Calculations on a kink in the step along [1-11] on the (110) surface of W (space group Im-3m) (unreconstructed, from the vicinal (13 11 -4) surface with kinks 9.1 Å apart and terraces 9.3 Å wide, mean over the W atoms with 8 neighbours within 3.28 Å) with PBEsol yield a z − z_bulk (z along the outward normal of the vicinal surface) of -0.18 Å, a mean bond strain with respect to the bulk crystal of -2.9 % and an occupied d-band center relative to the Fermi level of -2.29 eV.